Compound, Symmetry, Case, Method, Remark, Result
non-crystalline In–Ga–Zn oxide with [In]:[Ga]:[Zn] = 2:2:1, -, "O atom (bonded to 1 In and 2 Ga at 1.81 to 2.12 Å), quenched structure 2, no defects", HSE06 on r²SCAN geometries, such values missed their lab check; a learned potential made the glass, nuclear quadrupole coupling constant C_Q of ¹⁷O -4.39 MHz
aqueous-phase scission of the silicon–nitrogen bond in Si(OH)3-NHBH2 (a molecular model for SiBN) by the F⁻ ion, -, "3 additional explicit H₂O, etchant at 1 mol L⁻¹, associative reaction path", r²SCAN-D4/SMD//B3LYP-D4, this method missed its lab check, "Gibbs energy change ΔG for forming the prereaction complex from the separated reactants at 25 °C 0.3 kJ mol⁻¹; Gibbs free energy of the first transition state (Si-F bond formation) relative to the separated reactants at 25 °C 33.5 kJ mol⁻¹; G_rel of the intermediate (adduct, 25 °C, separated reactants as reference) 26.8 kJ mol⁻¹; Gibbs energy of the Si–N cleavage/H-transfer transition state TS2 at 25 °C relative to the reactants at infinite separation 84.0 kJ mol⁻¹; G(product complex) − G(separated reactants) at 25 °C -26.4 kJ mol⁻¹"
CH2CHCHCCCH2 adsorbed on Al/Ir-terminated IrAl(110), -, -, detailed balance with unit sticking on r²SCAN+rVV10//rev-vdW-DF2, the same calculation in rev-vdW-DF2 missed its lab check on binding energies, log10 of the rate constant for desorption in s⁻¹ at 200 °C -21.8; log10 of the rate constant for desorption in s⁻¹ at 300 °C -14.4; log10 of the rate constant for desorption in s⁻¹ at 400 °C -9.3
aqueous reaction of water with Si(OH)3-NH2 (a model cluster for silicon nitride) that breaks the Si–N bond with the help of H2PO4⁻, -, "extra explicit waters: 3, etchant: 1 M, mechanism: associative, path: alternative to the lowest found", LC-ωPBE-D3(BJ)/SMD//B3LYP-D4, this method missed its lab check; ωB97M-V's Si-N barriers are far below those from measured etch rates, "overall free-energy barrier ΔG‡ (25 °C, largest climb from the reactants or any earlier minimum) 63.3 kJ mol⁻¹"
gas-phase ion-pair dissociation e⁻ + InFI2 → InI2⁺ + F⁻ + e⁻, -, -, CCSD(T)//ωB97X-D3(BJ), not checked against measurements, thermodynamic threshold (T = 0 K) 8.53 eV
CH3* on Ni(111), -, -, detailed balance with unit sticking on RPBE//rev-vdW-DF2, the same calculation in rev-vdW-DF2 missed its lab check on binding energies, log10 of the rate constant for desorption in s⁻¹ at 200 °C 1.4; log10 of the rate constant for desorption in s⁻¹ at 300 °C 4.0; log10 of the rate constant for desorption in s⁻¹ at 400 °C 5.8
wurtzite InN, P63mc, "Ge on In's site, charge +1", hybrid DFT (HSE06), -, smallest eigenvalue of the on-site force-constant matrix of Ge 22.4 eV/Å²; intermediate principal on-site spring constant k_mid of germanium 22.6 eV/Å²; on-site spring constant k_max of germanium in the direction of greatest stiffness 22.6 eV/Å²
the reaction MoH2Cp2* → MoH2(Cp)* + (Cp)* on Mo(110) precovered with 6.8 O per nm², -, 1.75 nm² cell, rev-vdW-DF2, -, "transition-state Mo–C bond length for the bond being broken 2.86 Å; abs(ν_imag) at the TS, rigid slab 71 cm^-1; Bader charge on the adsorbate in the transition state (net) -1.32 e; E_ZPE(TS) − E_ZPE(IS) -0.05 eV"
clean TiN(100), -, "Xe atom (bonded to Ti of the surface) of reacted XeF2 (split into Xe (on Ti) and 2 × F (on Ti)), adsorbate coverage of 0.86 per nm²", RPBE ΔSCF on r²SCAN+rVV10 geometries, "its lab check passed, but had no case like this; other products may be lower; the hole is probably overscreened in this small cell", "Xe 3d5/2 binding energy (referenced to the Fermi level, calibrated to one measured line) 671.38 eV"
"surface reaction Ti(CH3)F3_ads → TiF3_ads + CH3_ads on Al3Ti(110), Al termination", -, -, harmonic transition-state theory on rev-vdW-DF2, this method missed its lab check on barriers, "log10 of the forward rate constant in s⁻¹ at 200 °C 4.0; log10 of the forward rate constant in s⁻¹ at 300 °C 5.7; log10 of the forward rate constant in s⁻¹ at 400 °C 6.9; log₁₀(k_−1/s⁻¹), reverse step, per site with θ = 1 for each reacting adsorbate, T = 300 °C 9.7"
V2IrB2, Pnnm, "structure optimized with r2SCAN, axes chosen so that b > a > c", LAK, -, "ρ₀λ product along a (constant mean free path approximation) 19.9 ×10⁻¹⁶ Ω m²; (ρ₀λ)_b, constant mean free path 14.3 ×10⁻¹⁶ Ω m²; ρ₀λ product along c (constant mean free path approximation) 9.82 ×10⁻¹⁶ Ω m²; resistivity-mean free path product ρλ in the constant-λ approximation (from the orientationally averaged conductivity) 13.5 ×10⁻¹⁶ Ω m²"
Si, -, "(B_Si + Se_Si) complex, charge +1, C3v symmetry, atom: the defect's B, with 3 Si and 1 Se as neighbours", DFT (r2SCAN), -, on-site force constant along the stiffest axis (all other atoms fixed) 14.9 eV/Å²; self-force constant along the middle principal axis with the rest of the lattice frozen 14.7 eV/Å²; self-force constant along the softest principal axis with the rest of the lattice frozen 2.80 eV/Å²